* hydroxylated anatase TiO2(001) at a terminal OH coverage of 4.7 nm⁻², surface Ti atom (bonded to 5 O, and to N of the adsorbate; 1.4 Å below the adsorbate-free surface's top heavy atom) beside reacted Hf(NMe2)4 (turned into C8H25HfN4 (with H from the slab, on O and Ti)), coverage = 0.78/nm2: r²SCAN on r²SCAN+rVV10 geometries (remark: the real surface's full reconstruction is left out; other products may be lower) atoms-in-molecules (AIM) charge on Ti in the ground state 2.29 e
* a-In–Ga–Zn–O with cation ratio In:Ga:Zn = 2:1:3, H atom (neighbours Zn at 1.67 Å (which has 3 O), In at 1.96 Å (4 O); nearest O at 2.57 and 2.77 Å) at interstitial H (charge -1; as H on metal; nearest metals Zn at 1.7 Å, In at 2.0 Å, Zn at 3.0 Å, In at 3.0 Å and Zn at 3.5 Å): r2SCAN meta-GGA (remark: such values missed their lab check, which had only other elements; a learned potential made the glass; usually not the lowest form at this charge) NQCC C_Q for ²H 0.062 MHz, quadrupole asymmetry parameter η 0.23
* clean TiN(100), reaction [C6H6N]* + Ru(C6H6)(chd) → [C6H6N]Ru(C6H6)* + chd (Ru(C6H6)(chd) = (benzene)(1,3-cyclohexadiene)ruthenium) at a full inhibitor layer of aniline (bound by aniline → C6H6N* + ½ H2; 4.5 per nm²), less one molecule per cell,, cell footprint 1.78 nm², gas pressure set to 10 Pa: transition-state theory on rev-vdW-DF2//r²SCAN+rVV10 (remark: not checked against measurements; a spectator ligand has slipped on or left its metal; an unconfirmed saddle; its electronic state is in doubt; the separated products may be too high; with estimated vibrations) lg(r_net / s⁻¹) per site, competing pathways excluded, T = 150 °C -25.0, lg(r_net / s⁻¹) per site, competing pathways excluded, T = 250 °C -20.4, lg(r_net / s⁻¹) per site, competing pathways excluded, T = 350 °C -17.3
* bare RuAl(110), surface Ru atom (bonded to H, 6 Al and 4 Ru; level with the adsorbate-free surface's top heavy atom; one of 2 alike) beside reacted HI (split into I (on Ru) and H (on Ru)), coverage 1.00 per nm²: r²SCAN+rVV10 (remark: other products may be lower) bond distance R(Ru–H) 1.82 Å, distance from Ru to its nearest bonded Al neighbour 2.57 Å, maximum Ru–Al bond length 2.60 Å, minimum Ru–Ru bond length 2.95 Å, longest Ru–Ru bond 3.01 Å
* Ti substituting for one Al atom at a depth of 4.2 Å in Al/Ni-terminated NiAl(110): BEEF-vdW on rescaled rev-vdW-DF2 geometries (remark: the same calculation in rev-vdW-DF2 missed its lab check on pure metals) Ti_Al defect formation energy with chemical potentials from solid Ti and solid Al 0.48 eV
* an isolated pair of neutral La and Hf atoms, lowest electronic state found, head-on collision, by centre-of-mass energy: scalar-relativistic PBE0 (remark: not checked against measurements) r_min at 300 eV 1.000 Å, r_min at 1000 eV 0.749 Å, r_min at 3000 eV 0.554 Å
* clean α-Al2O3(0001), surface O atom (bonded to 3 Al, and to Hf of the adsorbate; 0.2 Å below the adsorbate-free surface's top heavy atom; one of 2 alike) beside the adsorbed product of the step HfCl4 → HfCl3* + Cl*, coverage = 0.73/nm2: r²SCAN on r²SCAN+rVV10 geometries (remark: the product may have lower forms) atoms-in-molecules (AIM) charge on O in the ground state -1.57 e, Bader charge of O with the core hole (hole charge included) -0.93 e, max–min spread in initial-state O 1s chemical shifts among like atoms 0.21 eV
* AlN (aluminum nitride), (Zr_Al + V_N) complex, charge-state-specific ground-state geometry: r2SCAN meta-GGA (remark: not checked against measurements) acceptor ionization energy (−/0) 3.69 eV, pressure coefficient of the (0/-1) charge transition level with respect to the valence band edge 6 meV/GPa, pressure coefficient of the depth of the (0/-1) charge transition level below the conduction band edge 36 meV/GPa
* Pd cluster with 3 atoms on Cu(100), lowest-energy geometry found, no chemical reaction with the support: r²SCAN+rVV10 (remark: this method missed its lab check; this method wrongly makes the bulk metal magnetic) formation energy per atom with respect to bulk metal 0.26 eV
* NF3 adsorbed on H-terminated Si(111), with one H on each top Si atom, non-dissociative adsorption, θ = 0.87 nm⁻²: RPBE-D3//r²SCAN+rVV10 (remark: not checked against measurements; at best metastable, as a reacted form is lower in r2SCAN+rVV10) adsorption energy (negative if bound) -0.07 eV
* amorphous WO3 with 4.1 OH per nm² (a model of tungsten's native oxide) versus amorphous SiO2 with 4.1 OH per nm², initial uptake of (ethylcyclopentadienyl)(pyrrolyl)ruthenium with no inhibitor, precursor at 10 Pa: transition-state theory on optB88-vdW//r²SCAN+rVV10 (no better than guessing on published processes) (remark: r2SCAN+rVV10 missed its lab check on sticking probabilities; first steps on ideal surfaces, not a film's selectivity; one patch of a glass that a learned potential made; the slab has a lower form; this approach missed its lab check on selectivity; uptake on SiO2 is rough) decimal log of the ratio of uptake rates on oxidized W and on SiO2 at 150 °C 0.0, decimal log of the ratio of uptake rates on oxidized W and on SiO2 at 350 °C 2.1
* aqueous Si-O scission with F⁻ as the etching species (Si(OSiH3)2(OCH3)-OSiH3 cluster for SiO2), extra explicit waters: 3, etchant: 1 M, mechanism: associative: ωB97M-V/SMD//B3LYP-D4 (remark: this method missed its lab check; in ωB97M-V/SMD it lies below a neighboring minimum, so is no barrier from that side) relative Gibbs energy of TS1 (Si-F formation, 25 °C, separated reactants taken as zero) 36.5 kJ mol⁻¹